Calculated properties

P-type transport in barium perchlorate in Fddd was studied in r2SCAN+SOC (remark: The holes are so heavy that they may hop rather than move in bands, which the calculation assumes), where its Seebeck coefficient S at T = 300 K and doping concentration 1e+18 cm⁻³ equals 786 μV K⁻¹, its Seebeck coefficient S at T = 300 K and doping concentration 1e+19 cm⁻³ equals 588 μV K⁻¹, its Seebeck coefficient S at T = 300 K and doping concentration 1e+20 cm⁻³ equals 390 μV K⁻¹ and its Seebeck coefficient S at T = 300 K and doping concentration 1e+21 cm⁻³ equals 194 μV K⁻¹.